First-principles data

AsRu$_6$Ti$_5$ in Immm, no. 71 was studied in BEEF-vdW, where its density of states within about 0.4 eV of the Fermi level equals 0.555 states/eV per atom.
A neutral Mg vacancy (site 1 of 2) in Mg3Ga in R-3m (32-atom cell) was studied in BEEF-vdW, where its density of states within about 0.4 eV of the Fermi level equals 0.380 states/eV per atom.
WP in P-6m2 was studied in DFT-r2SCAN, where its density of states within about 0.4 eV of the Fermi level equals 0.382 states/eV per atom.
Cobalt substituting for palladium (site 2 of 2) in Ge$_2$NaPd$_3$ in Imma, no. 74 (1-in-18 replacement) was studied in vdW-DF3-opt2, where its density of states within about 0.4 eV of the Fermi level equals 0.298 states/eV per atom.
Within DFT-r2SCAN, ScHf5N6 in C2/m is found to have a density of states within about 0.4 eV of the Fermi level of 0.288 states/eV per atom.
Within DFT-r2SCAN, Mg2Sc2Ni in Fmmm is found to have a density of states within about 0.4 eV of the Fermi level of 0.595 states/eV per atom.
Within DFT-HSE06, Ge$_2$Ru$_2$Sc in I4/mmm, no. 139 is found to have a density of states within about 0.4 eV of the Fermi level of 0.347 states/eV per atom, a shear modulus (Hill average) of 54.35 GPa, a Young's modulus (Hill average) of 146.6 GPa, an elastic constant C11 of 249.3 GPa, an elastic constant C12 of 132.0 GPa and an elastic constant C13 of 111.2 GPa.
Vanadium substituting for scandium in NiAs-type scandium monotelluride (1-in-24 replacement) was studied in WC, where its density of states within about 0.4 eV of the Fermi level equals 0.807 states/eV per atom, its spin polarisation near the Fermi level equals 3.70 %, its net spin moment of the cell equals 2.936 μB and its largest spin moment on one atom equals 2.904 μB.
A neutral nitrogen vacancy (site 3 of 3) in Al$_2$Ga$_2$N$_3$P in R3m, no. 160 (calculated in a cell of 32 atoms) was studied in DFT-HSE06, where its density of states within about 0.4 eV of the Fermi level equals 0.129 states/eV per atom.
Ag$_2$AlCoS$_4$ in C2, no. 5 was studied in DFT-PBEsol, where its density of states within about 0.4 eV of the Fermi level equals 0.567 states/eV per atom, its spin polarisation near the Fermi level equals -1.60 % and its largest spin moment on one atom equals 1.927 μB.
FeCoPt5Ni3 in Cm was studied in DFT-r2SCAN, where its density of states within about 0.4 eV of the Fermi level equals 0.807 states/eV per atom, its spin polarisation near the Fermi level equals -55.65 % and its largest spin moment on one atom equals 3.336 μB.
Within DFT-HSE06, fluorine substituting for oxygen (site 4 of 4) in Ba$_2$Nb$_5$O$_9$ in P4/mmm, no. 123 (1-in-18 replacement) is found to have a density of states within about 0.4 eV of the Fermi level of 0.150 states/eV per atom.
Neutral antisite copper on the niobium sublattice in CuMoNb$_2$ in P4/mmm, no. 123 (calculated in a cell of 32 atoms) was studied in DFT-PBEsol, where its density of states within about 0.4 eV of the Fermi level equals 0.763 states/eV per atom.
Germanium substituting for silicon (site 2 of 3) in Ni$_2$Si$_3$V in R3m, no. 160 (1-in-12 replacement) was studied in DFT-r2SCAN, where its density of states within about 0.4 eV of the Fermi level equals 0.496 states/eV per atom.
Ba$_2$InO$_6$Pt in Fm-3m, no. 225 was studied in DFT (LDA), where its density of states within about 0.4 eV of the Fermi level equals 0.561 states/eV per atom.
Zr3Pt5 in P4/mmm was studied in r²SCAN+rVV10, where its density of states within about 0.4 eV of the Fermi level equals 0.424 states/eV per atom.